Computed values

GGA-PBEsol predicts that monoclinic Ba₂TlInSb₂ in Cm (remark: doubtful) has an ε_∞ (isotropic average) of 15.23 and a n_avg (long-wavelength limit, mean over directions) of 3.902.
GGA-PBEsol gives tetragonal MoNi₆Al in P4/mmm (remark: without LO-TO splitting) a highest phonon wavenumber at q = 0 (without LO–TO splitting) of 326 cm^-1.
r²SCAN gives rhombohedral CaPdH₆ in R3̄m a ΔH_f of -0.25 eV per atom.
HSE gives orthorhombic In₂Ga₂P₃Sb in Cmm2 a theoretical E_g (direct) of 0.748 eV.
AM05 predicts that orthorhombic Mn₂InB₂ in Cmmm (remark: doubtful: it includes the strain energy of another functional's geometry) has a ΔH_f of -0.26 eV per atom.
rVV10 predicts that Ga2Ge2TeS in P2/m has a volume of 26.3 A^3/atom.
PET-OMat-S (machine-learned potential) predicts that B2 TiCo in Pm3̄m (biaxial ε_∥ = +1%, (110) plane) has a min. optical phonon freq. at Γ (imag. as negative) of 209.1 cm^-1.
r2SCAN+SOC predicts that rhombohedral BaAg₃Si in R3m has a DOS near E_F (about ±0.2 eV) of 0.336 states/eV per atom.
HSE gives trigonal AuGa₄AlSb₆ in P3m1 a DOS near E_F (about ±0.4 eV) of 0.203 states/eV per atom.
r²SCAN gives orthorhombic BaZnTe₂O₇ in Ama2 (5 GPa) a static ε_r of 13.4.
TM predicts that cubic Sc₆Al₂O in Fm3̄m has a ΔH_f of -0.92 eV per atom.
HSE predicts that rhombohedral BaAuZnIn in R3m has a DOS near E_F (about ±0.2 eV) of 0.679 states/eV per atom and a mean Fermi velocity ⟨v_F⟩ of 4.258 10⁵ m/s.